DFT results

When the (110) face of ordered Hf0.5Zr0.5C (P4/mmm) (9.4 Å film) is calculated with r2SCAN+SOC, the surface energy is 1.82 J/m2.